First-principles data

With SevenNet-0 (machine-learned potential), we obtain for Ir6Zn3AlGa2 in Cmmm a bulk modulus of 228 GPa. Calculations on SrYCuSTe2 in Cmcm with PET-OMat-S+D3(BJ) (machine-learned potential) yield a bulk modulus of 53 GPa. With GGA-PBEsol, we obtain for Hf2FeCu in P4/mmm a bulk modulus of 154 GPa. With SevenNet-l3i5 (machine-learned potential), we obtain for BaSrTi2O6 in R3m a bulk modulus of 106 GPa. With Stillinger-Weber (force field), we obtain for CdZn2STe2 in I-4m2 a bulk modulus of 63 GPa. With GGA-PBEsol, we obtain for Sc4AsTeSe3 in Cm a bulk modulus of 64 GPa. Calculations on NbAl4 in Cm with SevenNet-l3i5 (machine-learned potential) yield a bulk modulus of 93 GPa. With GGA-PBEsol, we obtain for V3Cr in P4/mmm a bulk modulus of 216 GPa. Calculations on Ti4ZnN3 in P63/mmc with GFN1-xTB (tight binding) yield a bulk modulus of 171 GPa. With r²SCAN, we obtain for AuSn5P4 in I4/mmm a bulk modulus of 79 GPa. Calculations on Zn4InPbSi2As8 in Amm2 with PET-OMat-S (machine-learned potential) yield a bulk modulus of 57 GPa. With GGA-PBEsol, we obtain for HfZr4CN4 in Imm2 a bulk modulus of 265 GPa.